GGA-PBEsol run on ordered In₀.₈Al₀.₂P₀.₈Sb₀.₂ (space group I4̄) finished: lattice constant a = 9.323 Å, lattice constant c = 5.904 Å, density = 4.737 g/cm³, mean distance to the nearest neighbour = 2.489 Å, shortest distance between two atoms = 2.392 Å
r²SCAN run on ordered Si₀.₁₂₅Ge₀.₈₇₅ (space group Amm2), substitutional Ga impurity at the Ge site (site 4 of 5), 1 in 28 finished: substitution energy = 0.1 eV
MACE-MPA-0+D3(BJ) (machine-learned potential) run on Sb₂Ge₃O₉ (space group P6₃/m), ultrathin sheet, 1 layer finished: formation energy = -1.6 eV/atom
LDA run on ZrOS (space group P213), Cl substituting for O, 1 in 8 finished: substitution energy = 5.0 eV
rSCAN run on In2Ga4As3P3 (space group Cm) finished: mean electron effective mass = 0.08 m_e
r²SCAN+D3(BJ) run on ordered GaSe₀.₇₅S₀.₂₅ (space group Pm), substitutional Br impurity at the Se site (site 3 of 3), 1 in 12 finished: calculated widest gap near the Fermi level = 1.384 eV, calculated gap between filled and empty levels = 0.000 eV
LDA run on InTe (space group R3m), ultrathin sheet, 2 layers (remark: doubtful) finished: ionization energy = 5.0 eV
r²SCAN run on Pb₄SnS₅ (space group Immm), (010) surface, 5.8 Å film finished: electron affinity = 2.6 eV
GGA-PBE run on LaCuOS (space group P-6m2), (11-20) surface, 6.0 Å film finished: electron affinity = 1.9 eV
SevenNet-0 (machine-learned potential) run on CoNiSi4 (space group P4/mmm) finished: volume = 13 Å³/atom
PBE+D3(BJ) run on MoSeTe (space group R3m), ultrathin sheet, 3 layers finished: mean distance to the nearest neighbour = 2.599 Å, height between the outermost atoms = 16.76 Å, mean spacing of the layers = 6.632 Å
PBE+D3(BJ) run on Li₃Bi (space group P6₃/mmc), (0001) surface, 4.3 Å film finished: ionization energy = 2.7 eV; vs measured: Li3Bi (Fm-3m): ionisation energy = 3.6 eV (photoemissive threshold)
GGA-PBE run on InGaZnO₄ (space group R3m), neutral Zn antisite on the Ga site, 28-atom cell finished: mean outward shift of the defect site's first shell of neighbours = 0.067 Å, largest shift of a host atom = 0.104 Å
PET-OMAD-S (machine-learned potential) run on NbSiC₂ (space group P6₃mc) finished: elastic constant C44 = 43.19 GPa
r²SCAN run on ordered Sn₀.₂₅Ge₀.₇₅ (space group Pmn2₁), neutral Sn self-interstitial, 32-atom cell finished: largest shift of a host atom = 1.667 Å
GGA-PBE run on ordered Zr₀.₂₅Ti₀.₇₅B₂ (space group P6/mmm) finished: density of states within about 0.4 eV of the Fermi level = 0.127 states/eV per atom
optB86b-vdW run on NbMoTe₄ (space group P6̄m2), substitutional Sb impurity at the Te site (next to 3 Mo), under +2.4% of biaxial strain in the (0001) plane, 6.25% Sb (remark: doubtful: the cells may differ in a second way, such as a distortion that only some of them made, so their differences needn't come from the stated change) finished: density of states within about 0.4 eV of the Fermi level = 0.519 states/eV per atom
HSEsol run on Ti₃Sn₃N₈ (space group P6̄) finished: calculated widest gap near the Fermi level = 2.668 eV, calculated gap between filled and empty levels = 2.668 eV
revPBE run on β-tin Si finished: density of states within about 0.4 eV of the Fermi level = 0.388 states/eV per atom
GGA-PBE run on WMo₂AlN₄ (space group Cm), (010) surface, 6.2 Å film finished: electron affinity = 4.1 eV
GGA-PBEsol run on ScAg₂Al (space group Fm3̄m), neutral vacancy on the Sc sublattice, 32-atom cell finished: mean outward shift of the defect site's first shell of neighbours = -0.383 Å, largest shift of a host atom = 0.846 Å
optB86b-vdW run on α-NaAlO₂ (space group R3̄m), (112̄0) surface, 5.7 Å film finished: ionization energy = 5.8 eV
LDA run on In₂Ga₂P₃Bi (space group Cm), (010) surface, 10.2 Å film (remark: doubtful: it includes the strain energy of another functional's geometry) finished: surface energy = 0.6 J/m2
GGA-PBE run on Ge3SiO8 (space group C2/m), Bi substituting for Ge (site 1 of 2), 1 in 9 finished: largest spin moment on one atom = 0.195 μB